Calculated properties

(Si, Ce) co-doped monoclinic HfO2 (P21/c) with 3.12% Si and 3.12% Ce on the cation sites, no applied stress, one SQS realization with cell contents Hf30SiCeO64; DFT (r2SCAN) (remark: not checked against measurements); energy relative to the polar o-phase (Pca2_1): -53.9 meV per formula unit
addition reaction MoO2Br2 + HBr → MoO(OH)Br3 in the gas phase; ωB97X-D3(BJ); H–Br distance in the product (broken bond): 2.76 Å; H–Br Mayer bond order in the product (broken bond): 0.00; r_Mo–Br (new bond, product geometry): 2.50 Å; Mo-Br Mayer BO (bond formed, product): 0.96; r_H–O (new bond, product geometry): 0.97 Å; H-O Mayer BO (bond formed, product): 0.93
monoclinic HfO2 (P21/c), C_O–Nb_Hf, charge +2, spin 1/2, on the O site with 3 Hf at a mean 2.08 Å, about C1 symmetry, nucleus: Hf with 7 O at 2.04 to 2.29 Å, 3.06 Å from the atom with the most spin; DD-PBE0 on HSE06 geometries (remark: hardly checked against measurements for such a metal; the isotropic part lacks core polarization); A_iso(¹⁷⁷Hf): 16.2 MHz; dipolar ¹⁷⁷Hf hyperfine coupling constant T (A∥ = a_iso + 2T): 1.10 MHz
amorphous Ga-Zn oxide (Ga:Zn = 1:1), O atom (neighbours Ga at 1.90 Å (which has 4 O), Zn at 2.01 Å (4 O), Zn at 2.06 Å (4 O), Zn at 2.12 Å (4 O)), defect-free, quenched sample 8, 1 eV broadening, energy scale calibrated to ZnO's measured peak; LAK with a full core hole on r²SCAN geometries (remark: not checked against measurements; a learned potential made the glass); O K-edge XANES peak height (absolute cross section, peak 1 of 2): 1.54 Mb; O K-edge absorption cross section at the 2nd of 2 peaks: 0.76 Mb
CH2(ads) → CH(ads) + H(ads) on RuAl(110) with mixed Al/Ru termination; harmonic transition-state theory on r²SCAN+rVV10//rev-vdW-DF2 (remark: the same calculation in rev-vdW-DF2 missed its lab check on barriers; the slab's lower magnetic state isn't used); log10 of the forward rate constant in s⁻¹ at 200 °C: 12.1; log10 of the forward rate constant in s⁻¹ at 300 °C: 12.3; log10 of the forward rate constant in s⁻¹ at 400 °C: 12.4; base-10 logarithm of the per-site reverse rate constant in s⁻¹ at 300 °C and unit coverages: 4.3
amorphous oxide of Ga and Zn in the atomic ratio 2:1, O atom (of a hydroxyl; neighbours Ga at 1.85 Å (which has 4 O), Ga at 2.09 Å (5 O); H at 0.987 Å; 0.99 Å from the defect) at interstitial H (charge +1; as a hydroxyl; nearest metals Ga at 2.3 Å, Ga at 2.4 Å, Ga at 2.6 Å, Zn at 2.6 Å and Zn at 3.0 Å); HSE06 on r²SCAN geometries (remark: such values missed their lab check; a learned potential made the glass); ¹⁷O quadrupolar coupling constant C_Q: 6.39 MHz; EFG asymmetry parameter η: 0.32
the reactant complex of the gas-phase ligand exchange Ti(CH3)Cl3 + Al(N(CH3)2)3 → Ti(N(CH3)2)Cl3 + Al(N(CH3)2)2(CH3), singlet; PW6B95-D3(BJ)//ωB97X-D3(BJ) (remark: not checked against measurements); enthalpy change from the free reactants at 298 K: -127.3 kJ mol⁻¹
theta-Al2O3, N_O–H_i, charge -1, spin 1/2, on the O site with 3 Al at a mean 1.83 Å, about Cs symmetry, nucleus: O with 3 Al at 1.79 to 1.86 Å, 2.39 Å from the atom with the most spin, mean of 2 alike; hybrid DFT (HSE06) (remark: this charge is never the stable one); ¹⁷O principal hyperfine coupling constant (smallest in magnitude): -63.9 MHz; ¹⁷O principal hyperfine coupling constant (middle by magnitude): -64.3 MHz; largest-magnitude principal value of the ¹⁷O hyperfine tensor: -78.2 MHz; core spin-polarisation contribution to A_iso(¹⁷O): 2.34 MHz